DFT results

Crystal	Symmetry	Functional	Remark	Hole mass (harmonic mean over directions) [m_e]
ZnSrGe₂O₆	R-3, rhombohedral	GGA-PBEsol	doubtful	2.117